Calculated properties

- Mo(CH2CHCH2)Cp(CO)2 adsorbed on Mo(321) precovered with 6.6 CO per nm², 1.67 nm² cell: RPBE//rev-vdW-DF2 (remark: the same calculation in rev-vdW-DF2 missed its lab check on clean surfaces; an adsorbate's ring lies on the surface, and has nearly left its metal; an adsorbed state may be short-lived) change in adsorption energy from the clean surface (positive if weaker) 1.81 eV
- Na/W(100) (single adatom): transition-state theory on RPBE with r2SCAN+rVV10's prefactor (remark: the same calculation in r2SCAN+rVV10 missed its lab check on barriers; only a scale, as the barrier is under 3 kT) rate per path of hopping in the second easiest direction (400 °C) 1.7e+11 s⁻¹
- gaseous trifluoroiodomethane (CF3I), C atom (bonded to 3 F and I), free molecule: all-electron r2SCAN ΔSCF on r2SCAN+rVV10 geometries core-level C 1s binding-energy shift (relative to C bonded to 4 H in gaseous CH4) 8.14 eV
- ordered Hf0.5Zr0.5O2 (Pc, No. 7), Ge_Hf center, total magnetic moment 1 μB for q = +1 and 0 μB for q = 0: r²SCAN mass-weighted displacement ΔQ between the charge states (+1/0) 2.86 amu^½ Å, largest displacement of an atom between the charge states (+1/0) 0.19 Å
- monoclinic ZrO2 (P21/c), Ga on Zr's site next to Si on Zr's site, charge 0, spin 1/2, about C1 symmetry, nucleus: Zr with 7 O at 2.06 to 2.22 Å, 2.22 Å from the atom with the most spin: PBEsol on HSE06 geometries (remark: a lower, rearranged state exists; the isotropic part is numerically unsure by about 3 MHz; the isotropic part lacks core polarization) isotropic ⁹¹Zr hyperfine coupling a 8.78 MHz
- orthorhombic dinickel silicide (Pnma, No. 62), Pd impurity, chemical-potential range limited by precipitation of the pure elements or by vacancies forming spontaneously, without other compounds as competing phases: r²SCAN (remark: this method missed its lab check) equilibrium activation energy of diffusion by Ni vacancies, from its most stable site (Ni-rich) 2.43 eV, equilibrium activation energy of diffusion by Ni vacancies, from its most stable site (Si-rich) 1.64 eV
- zircon-type hafnium silicate, Re_Hf center: DD-RSH-CAM highest stable charge 3 e
- the gas-phase oxidative addition Ir(acac)(CO)2 + HBr → IrH(acac)Br(CO)2, acac: acetylacetonate: transition-state theory with Eckart tunneling on ωB97M-V//ωB97X-D3(BJ) (remark: this method missed its lab check on rates; may be far slower at low pressure) log10 of the reaction probability per collision (100 °C, high-pressure limit) -11.3, log10 of the reaction probability per collision (200 °C, high-pressure limit) -9.8, log10 of the reaction probability per collision (300 °C, high-pressure limit) -8.8, log10 of the reaction probability per collision (400 °C, high-pressure limit) -8.0
- breaking of the Al-O bond in a cluster model of Al2O3, AlF2(H2O)-OAl(OH)2(H2O), by aqueous H2O2 along a pathway that preserves the latter's O-O bond, plus 3 explicit H2O, etchant conc. 1 M, route beginning with attachment of the incoming group to the metal: ωB97M-V/SMD//B3LYP-D4 (remark: this method missed its lab check; the metal has fewer neighbors than in many solids, so may react far more easily than its film; the metal may hold too few waters; ωB97M-V's barriers on metals are below measured ones; forms with a further bridge, which can be much lower, were left out) Gibbs energy barrier at 25 °C (largest rise from the reactants or any minimum reached first) 59.2 kJ/mol, log10 of the Eyring rate per bond in s⁻¹ (25 °C, 1 mol/L of etchant) 2.4
- adsorbed MoBr4 on the Si-terminated (110) surface of Mo3Si at a preadsorbed Si coverage of 17.7 atoms nm⁻², lateral cell area: 1.35 nm²: optB88-vdW//rev-vdW-DF2 (remark: the same calculation in rev-vdW-DF2 missed its lab check on clean surfaces; the surface itself rearranges; the search may have missed a lower arrangement of the layer) adsorption energy (negative if bound) -2.79 eV
- a-InGaO (In:Ga = 1:5), Ga atom (bonded to 4 O and 1 H; to 5 O without the defect; 1.88 Å from the defect) at an O vacancy holding one H (charge +1; as H on metal; the missing O was bonded to 4 Ga; nearest metals Ga at 1.9 Å, Ga at 2.1 Å, Ga at 2.5 Å, Ga at 2.7 Å and Ga at 3.0 Å): r²SCAN (remark: not checked against measurements; a learned potential made the glass; the structure isn't a minimum in HSE06; includes a lasting rearrangement of the glass; without the cell's charged background, about 0.2 eV higher per unit of positive charge; with the core hole its sign may differ) initial-state Ga 1s binding-energy shift (relative to its element's mean in the defect-free film) 0.18 eV, initial-state Ga 1s binding-energy shift (relative to the same atom without the defect) 0.12 eV
- transition state of the gas-phase ligand exchange Ni(acac)2 + SiCl4 → Ni(acac)Cl + SiCl3OC(CH3)(CHC(CH3)(O)), triplet path, step 1 of 2; acac: acetylacetonate: ωB97X-D3(BJ) Si-O distance (bond that the reaction forms) 2.25 Å, Si-O Mayer bond order (bond that the reaction forms) 0.29
- a-SiO2 with OH coverage of 4.1 nm⁻², C atom (in a molecule with no bond to the surface; bonded to 3 H and O; one of 3 alike) of intact adsorbed Si(nPr)(OMe)3, adsorbed at an areal density of 0.69/nm²: PBEsol ΔSCF on r2SCAN+rVV10 geometries (remark: not checked against measurements; one small patch, and a learned potential made the glass; the surface is metastable, as it has a lower form) core-level C 1s binding-energy shift (relative to C bonded to 3 H and O in gaseous Si(nPr)(OMe)3, a mean over 3 such atoms) -0.07 eV
- single C atom inserted into amorphous Mo2C, single supercell, most stable site, Mo neighbour distances 1.99, 2.02, 2.10, 2.13, 2.16 Å: r²SCAN (remark: a learned potential made the glass) Bader charge of C -1.35 e, rough partial volume of C 5.8 Å³, largest displacement of a host atom (one of C) 0.37 Å
- reaction tmm* → CH2C(CH)CH2* + H* on Al-terminated NiAl(100), tmm: trimethylenemethane: optB88-vdW//rev-vdW-DF2 (remark: the same calculation in rev-vdW-DF2 missed its lab check) activation barrier from the adsorbed reactant 1.53 eV
- Si(100)-2×1 with the dangling bond of every dimer atom saturated by one F, etch step (*Si)2(*SiF)SiF + CF2(g) → (*Si)(*SiF)SiF-CF2-*Si (CF2 inserting into the Si-Si back bond), 1.18 nm² slab model: r2SCAN+rVV10 (remark: this method missed its lab check on barriers; a barrierless path may exist; a lower path may exist) activation barrier (from the adsorbed state) 0.20 eV, transition-state energy (relative to the separated reactants) -0.13 eV, reverse barrier 1.69 eV, overall barrier (largest rise from any state to a later one) 0.20 eV
- a-SiCN:H (21 at.% H, Si46N32C26H28), reaction Si-C + H2 → Si-H + H-C of one molecule with one Si-C bond, one bond chosen as representative, 1.9 Å long, coordination 3 N + 1 C at the attacked Si and 1 H + 3 Si at the leaving C, angles to the bond at that C 87°, 123°, 136°: r2SCAN on r2SCAN+rVV10 geometries (remark: the same calculation in r2SCAN+rVV10 missed its lab check on reaction energies; the glass is a bond-switching model; this glass's gap and easiest reactions may be those of defects) reaction energy (from the free gas and the empty glass, negative if favourable) 2.20 eV
- hydroxylated bixbyite In2O3(111), with 3.4 bridging OH per nm², reaction O-H* + O-In(NMe2)2* → (O)2In(NMe2)* + HNMe2 (later ligand exchange; following O-H* + In(NMe2)3 → O-In(NMe2)2* + HNMe2; the grafted In is bonded to two O of the surface), 1.78 nm² cell: ωB97M-V//r2SCAN+rVV10 (remark: not checked against measurements; other bonds change too) reaction energy (to the separated products) 2.26 eV, desorption energy of the gaseous product 2.22 eV
- transition state in the aqueous cleavage of the Ge-Si bond of Ge(SiH3)2(OH)-SiH3 (a cluster model of SiGe) by water (helped by H3PO4), 3 further explicit waters, etchant at 1 mol/L, direct path with no adduct; at this point: Ge-O forms, Ge-Si breaks and 2 H transfers: ωB97M-V/SMD//B3LYP-D4 Ge-Si Wiberg bond order (bond to the leaving group) 0.10, intrinsic atomic orbital charge on the central Ge 0.75 e, intrinsic atomic orbital charge on the leaving Si -0.14 e, Ge-O Wiberg bond order (forming bond) 0.65
- reaction Ru(Me-amd)2(CO)2* → Ru(CH3NC(CH3)NCH2)(Me-amd)(CO)2* + H* on Ru(0001) precovered with 5.0 CH3 per nm², 1.59 nm² cell, Me-amd: N,N'-dimethylacetamidinate: RPBE//rev-vdW-DF2 (remark: the clean surface was searched harder than the layer; it binds differently on the clean surface) energy of the transition state less that on the clean surface, both relative to the gas 2.57 eV
- IrO2 (P42/mnm), interstitial Cl, another low site, Cl takes a site of O and pushes that atom out, Cl next to 3 Ir and 5 O, host O displaced off the lattice sites, 0.38 Å from the nearest ideal O site: r²SCAN shortest Cl-Ir distance 2.18 Å, shortest Cl-O distance 2.61 Å
- gaseous C2H4, name: ethylene: binary-encounter-Bethe (BEB) theory on G0W0 levels//ωB97X-D3(BJ) (remark: not checked against measurements) total electron-impact ionization cross section at 100 eV 5.33 Å², total electron-impact ionization cross section at 200 eV 4.19 Å², total electron-impact ionization cross section at 500 eV 2.43 Å², total electron-impact ionization cross section at 1000 eV 1.47 Å²
- zinc-blende InP (F-43m), Ta on In's site, net spin 1 μB at charge +1 and 2 μB at charge 0: HSE06 transition level above valence band (+1/0) 0.94 eV, transition level below conduction band (+1/0) 0.41 eV
- orthorhombic hafnium oxide (Pca21, No. 29), H_i–La_Hf center, charge -1, spin 1/2, about C1 symmetry, nucleus: Hf with 7 O at 2.00 to 2.29 Å and 1 H at 2.21 Å, 2.21 Å from the atom with the most spin: DD-PBE0 on HSE06 geometries (remark: this charge is never the stable one; the electron may be partly the host's own) net spin on the atom (in its Voronoi cell) 0.045 electrons